Crystal & Space group & Functional & Result \\
\hline
SrYPd2P2 & P-3m1 & DFT-r2SCAN & elastic tensor component C11 191 GPa; elastic tensor component C12 105 GPa; elastic tensor component C13 47.1 GPa; elastic tensor component C33 135 GPa; elastic tensor component C44 39.0 GPa; elastic tensor component C14 1.0 GPa \\
K2NaCu2Br6 & C2/m & r²SCAN+U+rVV10 & average Bader charge of K 0.87 e; average Bader charge of Na 0.87 e; average Bader charge of Cu 0.59 e; average Bader charge of Br -0.63 e \\